CsScS<sub>2</sub>O<sub>8</sub> [No. 164]
functional: r²SCAN
atomic volume: 17.1 Å³ per atom

LiHfRhSi [No. 216]
functional: SCAN
remark: doubtful
harmonic average of the effective mass of holes over crystal directions: 0.851 mₑ

CaLi2As2 [P-3m1]
functional: r²SCAN
calculated density: 3.196 g/cc
average nearest-neighbor distance: 2.657 angstrom
unit-cell parameter a: 3.961 angstrom
lattice constant c: 7.792 angstrom
mean distance d<sub>avg</sub> of the 4 nearest atoms from the Li site: 2.591 angstrom

RbLiZnO<sub>2</sub> [No. 156]
functional: r²SCAN
harmonic average of the effective mass of holes over crystal directions: 1.486 mₑ

BaSrO4 [Cmmm], -0.5% biaxial strain in the (100) plane
functional: MACE-MPA-0 (machine-learned potential)
atomic volume: 16.1 Å³ per atom

Co<sub>2</sub>NiCdN [No. 123], in the unit cell of Co<sub>2</sub>NiZnN
functional: PET-OMat-S (machine-learned potential)
remark: without LO-TO splitting
highest phonon wavenumber at q = 0 (without LO–TO splitting): 595 cm⁻¹

KAg<sub>2</sub>SbSe<sub>4</sub> [No. 121], (100) biaxial strain, ε = +1%
functional: HISS
theoretical lowest direct band-gap energy E<sub>dir</sub>: 2.296 eV
strain-induced change in total energy: 0.461 meV per atom
half-trace of the in-plane stress tensor (compression negative): 0.254 GPa

Nb<sub>2</sub>HfC<sub>3</sub> [No. 71]
functional: PBEsol
longitudinal wave speed c<sub>L</sub> in a polycrystal: 7.728 km/s
polycrystalline transverse sound velocity: 4.680 km/s
θ<sub>D</sub> from the mean sound velocity: 684.7 K

MgZnZrTiN<sub>4</sub> [No. 10]
functional: DD-RSH-CAM
theoretical electronic band gap: 1.98 eV

PbMg2H6 [P4/mmm]
functional: PBEsol
compression modulus: 45 GPa

VRh<sub>3</sub>Ga<sub>2</sub> [No. 123]
functional: HSEsol
atomic volume: 13.1 Å³ per atom

GaAlBi2 [I-42d]
functional: PET-OMat-S (machine-learned potential)
remark: metallic, and in good metals electrons carry most of the heat; the lattice part leaves out scattering by electrons, so may be too high
frequency of the lowest Γ-point optical mode (negative values denote imaginary frequencies): 33.09 cm⁻¹
direction-averaged lattice contribution to the thermal conductivity at 300 K: 12.64 W/m·K
phonon thermal conductivity perpendicular to the c-axis at 300 K: 13.06 W/m·K
c-axis lattice thermal conductivity at 300 K: 11.78 W/m·K
directionally averaged lattice thermal conductivity at 300 K without isotope scattering: 12.66 W/m·K

SnGe3 [P-4m2], +1% biaxial strain in the (001) plane, other dimensions held
functional: r²SCAN
theoretical electronic band gap: 0.00 eV

CsLiGeF<sub>6</sub> [No. 149], (0001) biaxial strain, ε = +1.5%
functional: optB88-vdW
strain-induced change in total energy: 1.266 meV per atom
half-trace of the in-plane stress tensor (compression negative): 0.788 GPa

Mo<sub>2</sub>CrMn<sub>3</sub> [No. 166], (0001) biaxial strain, ε = -0.5%
functional: r²SCAN
theoretical electronic band gap: 0.00 eV

Sc2AuIn [P4/mmm]
functional: LDA
density of electronic states g(E) within roughly 0.2 eV on either side of the Fermi level: 0.830 states/eV per atom